The (100) surface of CaCu9Cd2 [P4/mbm] (12.4 Å film) was studied in HSE06, where its theoretical energy gap equals 0.00 eV.
The (10-11) surface of NiCu [R-3m] (6.4 Å film) was studied in PBEsol+DMFT, where its theoretical energy gap equals 0.00 eV.
The (100) surface of η-AuSn4 [Ccce] (9.8 Å film) was studied in HSE06, where its theoretical energy gap equals 0.00 eV.
Within r2SCAN+D3(BJ), the (010) surface of InGaAlP3 [Cc] (17.8 Å film) is found to have a theoretical energy gap of 1.55 eV.
Within HSE06, a (100) slab of Sr2In3 [Fdd2] (5.6 Å film) is found to have a theoretical energy gap of 0.00 eV.
A (010) slab of Au3In2Sb [Cmcm] (7.4 Å film) was studied in HSE06, where its theoretical energy gap equals 0.00 eV.
Within r2SCAN, a (110) slab of Ta2SnO6 [C2/m] (10.6 Å film) is found to have a theoretical energy gap of 3.01 eV.
Within BEEF-vdW, a (110)-cut slab of SrLa4Ag5 (about 8 Å thick, with Cd for the outermost Ag) is found to have a theoretical energy gap of 0.00 eV.
A (010) slab of LiMgInO3 [Imm2] (6.4 Å film) was studied in HSEsol, where its theoretical energy gap equals 3.64 eV.
CaCoTeO5 [C2/c] was studied in r2SCAN, where its theoretical energy gap equals 0.74 eV.
MgHgCd2S4 [Cm] was studied in HSE06, where its theoretical energy gap equals 1.80 eV.
A (101) slab of Ag4SnSb [P4/mmm] (13.6 Å film) was studied in MS1, where its theoretical energy gap equals 0.00 eV.